| formula | case | method | remark | log10 of the uptake rate ratio of Ru(0001) to Si3N4 at 150 °C |
|---|---|---|---|---|
| bare Ru(0001) versus amorphous Si3N4 with 4.3 NH2 and 4.3 NH per nm² | initial uptake of bis(ethylcyclopentadienyl)ruthenium after the inhibitor CF3COOH (100 Pa; a layer with a one-molecule gap in each cell wherever it stays), precursor at 10 Pa | transition-state theory on optB88-vdW//r2SCAN+rVV10 (no better than guessing on published processes) | r2SCAN+rVV10 missed its lab check on sticking probabilities; first steps on ideal surfaces, not a film's selectivity; one patch of a glass that a learned potential made; the slab has a lower form; this approach missed its lab check on selectivity; uptake on Si3N4 may be too high | 11.0 |